Simulation summary

| Compound | Space group | Functional | Remark | Total energy per atom referenced to the wurtzite (B4) structure [meV per atom] |
|---|---|---|---|---|
| rock-salt CdS | Fm-3m | PBE+D3(BJ) | - | 54.31 |
| gallium(III) nitride | P6_3/mmc | DFT-PBE | doubtful: it includes the strain energy of another functional's geometry | 607.9 |